First-principles data

interstitial Co in fluorinated silica glass (SiOF) containing 7% F, charge q = 0, average of all cells / DD-PBE0 on r2SCAN geometries (remark: not checked against measurements; the glass is a bond-switching model; an electronic state is unsure) / energy barrier to migrate 10 Å from the most stable site: 1.55 eV
an extra Cd atom in organosilicate glass (SiCOH) with two methyl groups to three Si, charge 0, mean over cells / HSE06 on r2SCAN geometries (remark: not checked against measurements; the glass is a bond-switching model) / energy barrier to migrate 10 Å from the most stable site: 0.65 eV
an extra Na atom in amorphous Nb2O5, charge +1, mean over cells / r2SCAN meta-GGA (remark: not checked against measurements; a learned potential made the glass) / energy barrier to migrate 10 Å from the most stable site: 1.39 eV
an extra Al atom in fluorosilicate glass (SiOF) with 7% F, charge 0, mean over cells / DD-PBE0 on r2SCAN geometries (remark: not checked against measurements; the glass is a bond-switching model; charge or spin leaves the guest in some cells) / energy barrier to migrate 10 Å from the most stable site: 2.72 eV